Simulation summary

HSE06 on r2SCAN geometries predicts that a Zn atom (neighbours O at 1.98, 2.02 and 2.04 Å; H at 1.70 Å; nearest metal Zn at 2.92 Å; 1.7 Å from the defect) at an O vacancy holding one H (charge +1; as H on metal; the missing O was bonded to 2 In and 2 Zn; nearest metals In at 1.9 Å, Zn at 2.0 Å, Zn at 2.4 Å, In at 2.6 Å and Ga at 3.5 Å) in amorphous phase of In-Ga-Zn-O with 5:1:3 cation stoichiometry (remark: such values missed their lab check; a learned potential made the glass) has a ⁶⁷Zn quadrupolar coupling constant C_Q of -14.7 MHz and an asymmetry parameter η of the electric field gradient tensor of 0.48.

transition-state theory on HSE06-D3(BJ)//r2SCAN+rVV10 predicts that the reaction GaCl3(g) → GaCl2* + Cl* (dissociative adsorption; GaCl2 goes to the As atom and Cl to the Ga atom) at two bonded surface atoms (bare Ga and bare As) on clean (111)A surface of GaAs with 2×2 reconstruction (cell cross-section 1.66 nm² parallel to the surface) (remark: r2SCAN+rVV10 missed its lab check on barriers) has a log₁₀ of the first-order rate constant for reaction from the adsorbed state, in s⁻¹, at 400 °C of 11.7, a log₁₀ of the first-order rate constant for reaction from the adsorbed state, in s⁻¹, at 550 °C of 11.9 and a log₁₀ of the first-order rate constant for reaction from the adsorbed state, in s⁻¹, at 700 °C of 12.0.

ωB97X-D3(BJ) gives the gas-phase abstraction Ti(CH3)2Cp2 + O → Ti(CH2)(CH3)Cp2 + OH a q$_{Hirshfeld}$(Ti) in product 1 of 0.31 e, a newly formed O–H bond distance in product 2 of 0.98 Å, a MBO of the newly formed O–H bond in product 2 of 0.99 and a Hirshfeld atomic charge of O in the second reaction product of -0.17 e.

r2SCAN + harmonic transition-state theory gives a regular C-O bond near the interface of SiO2 on 4H-SiC(1-100) (0.4 Å into the amorphous SiO2 from interface 1, total charge 0, reaction: C-O + HF → C-F + H-O) (remark: one path at one site in one model; may include a change elsewhere in the stack; only H's modes are counted, with one too many at the saddle; no tunnelling; not checked against measurements) a hydrogen-to-deuterium isotope effect on the forward reaction rate at 125 °C of 1.0, a hydrogen-to-deuterium isotope effect on the forward reaction rate at 400 °C of 1.0, a factor by which the reverse reaction is faster with hydrogen than with deuterium at 125 °C of 1.2 and a factor by which the reverse reaction is faster with hydrogen than with deuterium at 400 °C of 1.1.

PBE0-D3(BJ)/SMD//B3LYP-D4 predicts that Zr silicate Zr-O scission by HF with H$_{3}$O⁺ (aqueous, cluster model ZrF$_{3}$-OSi(OH)$_{3}$) (microsolvated by 3 additional waters, etchant at 1 mol L⁻¹ with its components already associated, alternative to the lowest-energy path found, new group first adds to the metal) (remark: this method missed its lab check; the metal has fewer neighbors than in many solids, so may react far more easily than its film; the metal may hold too few waters; ωB97M-V's barriers on metals are below measured ones; forms with a further bridge, which can be much lower, were left out) has a ΔG‡ at 25 °C (maximum rise in G from the reactants or any prior minimum) of 38.9 kJ/mol.

r2SCAN+rVV10 predicts that the band of the bend of CH bonded to two C (mixed with the C-C stretch of CH bonded to two C; the 2nd highest in wavenumber of 9 such; one mode per cell) at the reacting site after the step O-H* + SiPh(OMe)3 → O-SiPh(OMe)2* + MeOH on hydroxylated α-Al2O3(0001), with 15.3 bridging OH per nm² (1.4 nm² cell) (remark: not checked against measurements; the product may have lower forms) has a surface-normal component of the infrared intensity per cell of 0.0 km/mol.

RPBE predicts that a complex of a Se-site vacancy and Cl incorporated on the Se sublattice (V$_\text{Se}$–Cl$_\text{Se}$) in 2H-tungsten diselenide (P6$_{3}$/mmc, No. 194) (2H structure with measured lattice constants, Cs-symmetric defect in charge state -1) has an interatomic distance d_Cl–W from the defect Cl, averaged over 3 adjacent W atoms of 2.445 Å.

rev-vdW-DF2 gives an ordered monolayer of the aminosilane C10H12F5NSi (O-H* + R-SiMe2(NMe2) → O-SiMe2R* + HNMe2, R = pentafluorophenyl) on α-quartz SiO$_{2}$(0001) surface with a geminal silanol density of 9.7 nm⁻² (grafting density 1.95 molecules/nm², 2 per simulation cell) (remark: not checked against measurements) a reaction energy per molecule relative to the uncoated surface and gas-phase molecules (negative = favorable) of -0.78 eV and an areal reaction energy ΔE/A (uncoated surface and gas as reference, ΔE < 0 favorable) of -1.5 eV/nm².

PBEsol on rescaled r2SCAN geometries gives a freestanding 0.8-nm-thick (10$\bar{1}$0)-oriented thin film of Al$_{3}$Pd$_{2}$ (P$\bar{3}$m1, No. 164) (7 atomic layers thick, Al-terminated top and bottom, current in the [0001] direction at 300 K) (remark: not checked against measurements) a ballistic Landauer conductance per width of 3.17 G₀/nm, a ballistic conductance per unit cross-sectional area of 0.306 ×10¹⁵ S/m², a per-area ballistic conductance ratio (G/A)/(G/A)_bulk of 0.665 and a (σ/τ)/(σ/τ)_bulk at equal constant τ of 0.515.

hybrid DFT (HSE06) gives interstitial H (H$_\text{i}$) in zincblende cadmium telluride (F$\bar{4}$3m, No. 216) (net spin moment: 1 μB for charge 0, 0 μB for charge -1) (remark: one charge is never the lowest (negative U); one vibration describes it poorly; such barriers missed their lab check, and real ones can be far lower) a classical electron capture barrier at charge 0 from the configuration coordinate diagram of 0.64 eV.

DFT (r2SCAN) gives Cu substitutional for Si at the C11b MoSi$_{2}$ (211) twin boundary (Si substitutional site, 3.4 Å off the boundary plane, 1 solute/0.85 nm²) (remark: not checked against measurements) a solute segregation energy, referenced to a substitutional site in bulk MoSi$_{2}$ (negative values favour segregation) of 0.04 eV.

RPBE on r2SCAN geometries predicts that Ir diffusing by the vacancy mechanism in HfN (hafnium mononitride) (Fm$\bar{3}$m, No. 225) (on the N sublattice, in a pair with one N vacancy) (remark: the same calculation in r2SCAN missed its lab check) has an activation energy of diffusion at a fixed vacancy concentration of 2.93 eV.